Calculations on the lithium–yttrium complex (Li_Al–Y_Al) in 2H-AlN (charge state -2) with r²SCAN yield a net atomic charge from Bader analysis for one N atom 1.4 Å from the center of the defect of -2.19 e, a net atomic charge from Bader analysis for one N atom 2.0 Å from the center of the defect of -2.35 e, a 4-atom average of the Al net atomic charge (Bader) at 2.8 Å from the defect center of 2.39 e, a 2-atom average of the N net atomic charge (Bader) at 2.8 Å from the defect center of -2.29 e, a 2-atom average of the N net atomic charge (Bader) at 3.0 Å from the defect center of -2.35 e and a net atomic charge from Bader analysis for one N atom 3.6 Å from the center of the defect of -2.31 e. Calculations on the tin–zinc complex (Sn_Ga–Zn_Ga) in wurtzite GaN (P63mc) (charge 0, atom: N with 2 Ga at 1.93 Å, 1 Sn at 2.02 Å and 1 Zn at 2.04 Å, 2.0 Å from the defect) with r²SCAN yield a ground-state q_Bader(N) of -1.58 e and a Bader charge difference Δq of N (defective minus pristine crystal) of 0.03 e.